Computed values

DFT-PBEsol predicts that orthorhombic Ti-Pt-Al compound Ti2PtAl3 (No. 65) has an electronic DOS in a window of about ±0.2 eV centered on the Fermi energy of 0.674 states/eV per atom, a G_VRH of 76.96 GPa, a Young's modulus (Voigt–Reuss–Hill average) of 196.1 GPa, a VRH Poisson's ratio of 0.274, a speed of sound (longitudinal, polycrystalline) of 6.038 km s⁻¹ and a speed of sound (shear waves, polycrystal) of 3.367 km s⁻¹.
HSE12s predicts that tetragonal sodium magnesium aluminum telluride NaMg2AlTe4 (No. 121) has a computed direct band gap of 3.055 eV.